{"formula": "CoPd", "sg": "Pm-3m, #221", "xc": "DFT-PBE", "formation energy from the elements [eV/atom]": 0.2}